| formula | space group | case | functional | remark | r_min(Ir–F), charge state q = -4 [Å] | off-center displacement of Ir (charge state -4) [Å] | r_min(Ir–Ca), charge state q = -5 [Å] | off-center displacement of Ir (charge state -5) [Å] |
|---|---|---|---|---|---|---|---|---|
| CaF2 | Fm-3m | Ir on Ca's site | DD-RSH-CAM | this charge state isn't settled | 2.62 | 1.17 | 2.62 | 1.27 |